Calculated properties

adsorbed OH on the Si-terminated (112) surface of tetragonal WSi2, lateral cell area: 1.24 nm²
functional: r2SCAN+rVV10//rev-vdW-DF2
remark: not checked against measurements; the surface itself rearranges
mean reaction energy per adsorbate for forming the adlayer from H2O(g) and H2(g), at 7.2 nm⁻²: -1.33 eV
mean reaction energy per adsorbate for forming the adlayer from H2O(g) and H2(g), at 9.6 nm⁻²: -1.26 eV
mean reaction energy per adsorbate for forming the adlayer from H2O(g) and H2(g), at 12.1 nm⁻²: -1.20 eV
mean reaction energy per adsorbate for forming the adlayer from H2O(g) and H2(g), at 14.5 nm⁻²: -1.08 eV

AlAs, As on the Al site, charge-state-specific ground-state geometry
functional: DFT-HSE06
remark: not checked against measurements
one third of the trace of the isotropic elastic dipole tensor, Tr(P)/3, in the +2 charge state with the Fermi energy at the valence-band edge (positive if the defect expands the lattice): 1.2 eV

VSi2 (No. 180), ideal stoichiometry
functional: RPBE + transition-state theory with r2SCAN vibrations
remark: the same calculation in r2SCAN missed its lab check on diffusion in compounds; leaves out a mechanism that could be faster; a lower path may exist
E_a(V, ⊥ c, 300 °C) for net transport, non-tracer: 6.44 eV
base-10 logarithm of the in-plane (basal) diffusion coefficient of V for net transport rather than tracer motion, in cm²/s, at 100 °C: -85.5
base-10 logarithm of the in-plane (basal) diffusion coefficient of V for net transport rather than tracer motion, in cm²/s, at 300 °C: -55.2
base-10 logarithm of the in-plane (basal) diffusion coefficient of V for net transport rather than tracer motion, in cm²/s, at 400 °C: -46.8

polar orthorhombic HfO2 (space group Pca2_1) with 12.5% of the cations replaced by Al and 12.5% by Nb, relaxed lattice parameters and positions (zero stress), one Hf24Al4Nb4O64 SQS, no configurational averaging
functional: DFT-PBEsol
remark: not checked against measurements; uncertain, as one strain is very soft
arithmetic mean of the Voigt and Reuss bulk moduli: 133 GPa
shear modulus G (VRH): 77 GPa

one niobium atom on free-standing monolayer 1H-MoS2 with a vacancy of one molybdenum and three of its sulfur neighbours (cut from the upper face)
functional: HSE06+rVV10 on r2SCAN+rVV10 geometries
remark: the same calculation in r2SCAN+rVV10 missed its lab check
E_ads at the most favorable site, referenced to the isolated atom, positive for binding: 8.73 eV
E_TS (through-sheet penetration, free atom = 0): -7.11 eV
ΔE at the most stable site, relative to an adatom on the defect-free sheet: -6.04 eV
energy of the penetration transition state referenced to the adatom on the pristine sheet: -4.42 eV

NbAs (No. 109), isolated 0.68 nm thick (112) slab, 6 atomic planes, top and bottom surfaces differ, upper one terminated by Nb
functional: RPBE on rescaled r2SCAN geometries
remark: this method missed its lab check on elements' work functions
work function Φ averaged over both faces: 4.01 eV

tetragonal (P42/nmc) HfO2:Mg with Mg at a cation-site fraction of 3.12% and compensating V_O at an O-site fraction of 1.56%, lattice-matched to the polar phase's (111) plane under +2% biaxial strain, own minimum-energy orientation, cation disorder from a single Hf31MgO63 SQS
functional: r2SCAN+rVV10
remark: the tetragonal cell is distorted, and is tetragonal only on average
mean Born dynamical charge of Mg: 2.27 e
mean Born dynamical charge of Hf: 5.16 e
mean Born dynamical charge of O: -2.57 e

B-doped wurtzite Al0.67Sc0.33N with B on 4.17% of cation sites, relaxed lattice parameters and positions (zero stress), one Al30Sc16B2N48 SQS, no configurational averaging
functional: DFT-r2SCAN
remark: the same calculation in r2SCAN+rVV10 missed its lab check
square of the thickness-mode electromechanical coupling factor k_t: 22.0 %

fluorine-passivated α-Al2O3(0001) with 10.2 fluorine atoms per nm², reaction Al* + 3 F* → Al vacancy + AlF3(g) at a top Al atom (originally bonded to 3 F and 3 O), reconstructed surface, 1.37 nm² cell
functional: RPBE//r2SCAN+rVV10
remark: not checked against measurements; the starting site has a lower form; the surface has many rebuilt forms, and lower ones may exist
E_des of the etch product: 2.85 eV

SiH2Cl2_ads → SiH2Cl_ads + Cl_ads on silicon-terminated Mo5Si3(110)
functional: rev-vdW-DF2
remark: not checked against measurements
Δ_rE for separately adsorbed species: -0.91 eV

an isolated pair of neutral Ne and Zn atoms, lowest electronic state found
functional: scalar-relativistic r2SCAN
highest occupied one-electron energy level at an internuclear separation of 0.45 Å: -3.81 eV
highest occupied one-electron energy level at an internuclear separation of 0.5 Å: -3.51 eV
highest occupied one-electron energy level at an internuclear separation of 0.6 Å: -3.54 eV
highest occupied one-electron energy level at an internuclear separation of 0.7 Å: -3.25 eV
highest occupied one-electron energy level at an internuclear separation of 0.8 Å: -2.94 eV
highest occupied one-electron energy level at an internuclear separation of 0.9 Å: -3.14 eV

ZnEt2 adsorbed on a free monolayer of MoS2, with one top S in 16 missing, undissociated, 0.72 molecules/nm²
functional: ωB97M-V//r2SCAN+rVV10
remark: not checked against measurements
adsorption energy E_ads (negative = exothermic): -0.68 eV

(001) face of bare monoclinic WO3, ordered monolayer of the amine C18H39N (R-NH2 → RNH2*, R = octadecyl), packing density 3.69 molecules/nm², 2 per supercell
functional: BEEF-vdW on rev-vdW-DF2 geometries
remark: this kind of calculation missed its lab check; such changes were mostly too negative
coating-induced work function change Δφ from the vacuum level shift under flat-band conditions: -1.96 eV

gaseous ZrClI, name: chloroiodozirconium
functional: B2GP-PLYP-D3(BJ)//ωB97X-D3(BJ)
remark: not a one-electron transition, so may not be a spectrum's first strong band
vertical ionization potential: 7.36 eV

S in place of one Co atom 4.0 Å below the ferromagnetic Co(0001) surface
functional: r2SCAN+rVV10 on rescaled rev-vdW-DF2 geometries
remark: the same calculation in rev-vdW-DF2 missed its lab check on pure metals
substitutional incorporation energy of S from H2S gas, with H2 released and the displaced Co placed in ferromagnetic solid Co: 0.70 eV

gas-phase activation of SiH4 by Rh(Me-amd)(CO)2 to give the oxidative addition product RhH(Me-amd)(SiH3)(CO)2, Me-amd: N,N'-dimethylacetamidinate
functional: r2SCAN-D4//ωB97X-D3(BJ)
remark: the same calculation in ωB97M-V missed its lab check on transition metals' reaction enthalpies
H(products) − H(reactants) at 298 K: -12.3 kJ/mol